compound & symmetry & functional & remark & result \\
\hline
Ba2PtAu3In4 & P-4m2 & r2SCAN & - & width of hyperbolic range 0.00 eV; mean interband ε2 from 800 to 2500 nm 40 \\
KYF4 & P31 & r2SCAN & - & volume 16.1 Å³ per atom \\
W$_{2}$Rh$_{3}$Ir$_{3}$ & P$\bar{6}$m2 & r2SCAN & metallic, and in good metals electrons carry most of the heat & bulk over shear modulus 1.95; longitudinal sound speed 5.67 km/s; transverse sound speed 3.13 km/s; mean sound speed 3.48 km/s; Debye temperature 428 K; minimum lattice thermal conductivity 1.1 W/(m K) \\
Mg$_{3}$MnO$_{4}$ & Pm$\bar{3}$m & r2SCAN & - & mean spins with what they induce (Mn) 4.89 μB \\